BaSrBiAt (R3m, No. 160), neutral Ba on the Sr site, 28-atom supercell, referenced to the pure elements / PET-MAD-S 1.6 (machine-learned potential) / formation energy: -0.3 eV
(100) CaLa₂O₂ surface (I4/mmm, No. 139), thickness t = 8.2 Å / r2SCAN (remark: doubtful) / density of states within about 0.2 eV of the Fermi energy: 0.689 states/eV per atom